CaCuSi (P63/mmc, No. 194) / r²SCAN / density: 3.63 g/cm³ / cohesive energy: 3.97 eV/atom / states at Fermi level: 0.811 per eV per atom
B2 HfRu (Pm-3m, No. 221) / PBE / density: 13.55 g/cm³ / energy above competing phases: -363 meV/atom / cohesive energy: 7.35 eV/atom / states at Fermi level: 0.20 per eV per atom
ThAu2Hg (Cmcm) / r²SCAN / density: 15.24 g/cm³ / cohesive energy: 3.92 eV/atom / states at Fermi level: 0.458 per eV per atom
KNa2AuO2 (Pnnm, No. 58) / r²SCAN / density: 4.86 g/cm³ / energy above competing phases: -22 meV/atom / cohesive energy: 3.23 eV/atom
Rh4Hg2B3 (Amm2) / r2SCAN+rVV10 / density: 11.91 g/cm³ / energy above competing phases: 60 meV/atom / cohesive energy: 5.11 eV/atom / states at Fermi level: 0.25 per eV per atom
PdRhTe2 (P-3m1, No. 164) / BEEF-vdW / density: 8.85 g/cm³ / states at Fermi level: 0.61 per eV per atom
Sr3NTe (Pm-3m, No. 221) / r2SCAN+rVV10 / density: 4.86 g/cm³ / cohesive energy: 3.74 eV/atom / states at Fermi level: 0.363 per eV per atom
CsCu2Cl3 (Cmcm) / r²SCAN / density: 3.83 g/cm³ / energy above competing phases: 33 meV/atom / cohesive energy: 3.22 eV/atom